Within rev-vdW-DF2//r2SCAN+rVV10, bare m-HfO<sub>2</sub>(-111) with adsorbed TaF<sub>5</sub> (coverage 0.76 per nm², intact) (remark: not checked against measurements; counts from the monomer, though the vapour can be largely dimers; at best metastable, as a reacted form is lower in r2SCAN+rVV10) is found to have an adsorption energy (negative if bound) of -3.01 eV.